Relaxed structures from a DFT study of these cases:
- Ir on Co's site in CoSi2 (Fm-3m)
- Ir on Si's site in CoSi2 (Fm-3m)
- an added Ir atom in CoSi2 (Fm-3m)

They can include metastable forms and reference structures, such as a clean host or a free molecule. Learned potentials proposed many of the starting structures, and made any amorphous part.

A periodic cell (Co64IrSi128), relaxed in r2SCAN:
193
Lattice="0 10.632 10.632 10.632 0 10.632 10.632 10.632 0" pbc="T T T"
Co 7.974 7.974 0.003
Ir 2.658 2.658 0.076
Si 1.201 1.201 1.342
Si 4.115 4.115 1.342
Si 6.656 6.656 1.334
Si 9.292 9.292 1.334
Co 2.658 0.064 2.683
Co 0.064 2.658 2.683
Co 2.658 2.658 2.709
Co 5.252 2.658 2.683
Co 2.658 5.252 2.683
Si 6.647 3.989 3.991
Si 3.989 6.647 3.991
Si 6.65 6.65 3.985
Si 9.302 6.646 3.98
Si 6.646 9.302 3.98
Si 9.298 9.298 3.985
Si 11.959 9.301 3.991
Si 9.301 11.959 3.991
Si 4.051 1.265 4.068
Si 1.265 4.051 4.068
Si 4.051 4.051 4.068
Si 11.897 11.897 4.068
Co 2.658 2.658 5.262
Co 5.341 5.341 5.344
Co 10.629 5.319 5.311
Co 7.974 7.974 5.31
Co 5.319 10.629 5.311
Co 10.607 10.607 5.344
Si 9.293 3.99 6.633
Si 9.303 6.645 6.642
Si 11.958 6.655 6.633
Si 3.99 9.293 6.633
Si 6.645 9.303 6.642
Si 6.655 11.958 6.633
Si 6.649 1.332 6.651
Si 3.985 3.985 6.651
Si 6.649 3.984 6.651
Si 1.332 6.649 6.651
Si 3.984 6.649 6.651
Si 6.66 6.66 6.657
Si 9.288 9.288 6.657
Si 11.964 9.299 6.651
Si 14.616 9.299 6.651
Si 9.299 11.964 6.651
Si 11.963 11.963 6.651
Si 14.617 11.963 6.651
Si 9.299 14.616 6.651
Si 11.963 14.617 6.651
Co 7.971 0.001 7.973
Co 7.971 5.315 7.973
Co 0.001 7.971 7.973
Co 5.315 7.971 7.973
Co 10.633 7.977 7.973
Co 15.947 7.977 7.973
Co 7.977 10.633 7.973
Co 13.29 10.639 7.973
Co 10.639 13.29 7.973
Co 15.941 13.29 7.973
Co 7.977 15.947 7.973
Co 13.29 15.941 7.973
Si 11.902 4.046 9.228
Si 4.046 11.902 9.228
Si 9.29 1.331 9.294
Si 6.644 3.983 9.304
Si 9.29 3.985 9.294
Si 3.983 6.644 9.304
Si 6.643 6.643 9.306
Si 9.283 6.665 9.284
Si 11.963 6.658 9.294
Si 14.617 6.658 9.294
Si 1.331 9.29 9.294
Si 3.985 9.29 9.294
Si 6.665 9.283 9.284
Si 9.305 9.305 9.306
Si 11.965 9.304 9.304
Si 14.615 9.304 9.304
Si 17.275 9.305 9.306
Si 6.658 11.963 9.294
Si 9.304 11.965 9.304
Si 11.961 11.961 9.308
Si 14.619 11.961 9.308
Si 17.276 11.965 9.304
Si 6.658 14.617 9.294
Si 9.304 14.615 9.304
Si 11.961 14.619 9.308
Si 14.619 14.619 9.308
Si 9.305 17.275 9.306
Si 11.965 17.276 9.304
Co 5.316 5.316 10.632
Co 10.596 5.352 10.605
Co 7.974 7.974 10.635
Co 13.29 7.968 10.641
Co 5.352 10.596 10.605
Co 10.632 10.632 10.632
Co 15.948 10.632 10.632
Co 7.968 13.29 10.641
Co 13.29 13.29 10.632
Co 18.612 13.29 10.641
Co 10.632 15.948 10.632
Co 13.29 18.612 10.641
Si 9.296 3.983 11.965
Si 11.833 4.115 11.974
Si 6.644 6.644 11.965
Si 9.292 6.656 11.966
Si 11.965 6.652 11.965
Si 14.615 6.652 11.965
Si 3.983 9.296 11.965
Si 6.656 9.292 11.966
Si 9.304 9.304 11.965
Si 11.96 9.309 11.96
Si 14.62 9.309 11.96
Si 17.276 9.304 11.965
Si 4.115 11.833 11.974
Si 6.652 11.965 11.965
Si 9.309 11.96 11.96
Si 11.961 11.961 11.96
Si 14.619 11.961 11.96
Si 17.271 11.96 11.96
Si 19.928 11.965 11.965
Si 6.652 14.615 11.965
Si 9.309 14.62 11.96
Si 11.961 14.619 11.96
Si 14.619 14.619 11.96
Si 17.271 14.62 11.96
Si 9.304 17.276 11.965
Si 11.96 17.271 11.96
Si 14.62 17.271 11.96
Si 11.965 19.928 11.965
Co 10.64 7.969 13.289
Co 15.94 7.969 13.289
Co 7.969 10.64 13.289
Co 13.29 10.632 13.288
Co 18.611 10.64 13.289
Co 10.632 13.29 13.288
Co 15.948 13.29 13.288
Co 7.969 15.94 13.289
Co 13.29 15.948 13.288
Co 18.611 15.94 13.289
Co 10.64 18.611 13.289
Co 15.94 18.611 13.289
Si 9.298 6.65 14.617
Si 11.959 6.647 14.623
Si 6.65 9.298 14.617
Si 9.302 9.302 14.611
Si 11.962 9.306 14.617
Si 14.618 9.306 14.617
Si 6.647 11.959 14.623
Si 9.306 11.962 14.617
Si 11.96 11.96 14.614
Si 14.62 11.96 14.614
Si 17.274 11.962 14.617
Si 9.306 14.618 14.617
Si 11.96 14.62 14.614
Si 14.62 14.62 14.614
Si 17.274 14.618 14.617
Si 19.933 14.621 14.623
Si 11.962 17.274 14.617
Si 14.618 17.274 14.617
Si 17.278 17.278 14.611
Si 14.621 19.933 14.623
Co 7.974 7.974 15.942
Co 13.29 7.967 15.937
Co 10.629 10.629 15.943
Co 7.967 13.29 15.937
Co 13.29 13.29 15.943
Co 18.613 13.29 15.937
Co 15.951 15.951 15.943
Co 13.29 18.613 15.937
Co 21.239 15.973 15.976
Co 15.973 21.239 15.976
Si 9.303 9.303 17.274
Si 11.958 9.293 17.265
Si 9.293 11.958 17.265
Si 11.96 11.96 17.261
Si 14.62 11.96 17.261
Si 11.96 14.62 17.261
Si 14.62 14.62 17.261
Si 17.287 14.622 17.265
Si 14.622 17.287 17.265
Si 17.277 17.277 17.274
Si 19.92 17.292 17.289
Si 17.292 19.92 17.289
Co 13.29 10.618 18.584
Co 10.618 13.29 18.584
Co 15.962 13.29 18.584
Co 13.29 15.962 18.584
Si 11.902 11.902 19.86
Si 14.678 14.678 19.86
Si 17.297 17.297 19.916
Si 19.915 19.915 19.916
Co 15.984 15.984 21.237
Co 21.228 21.228 21.237
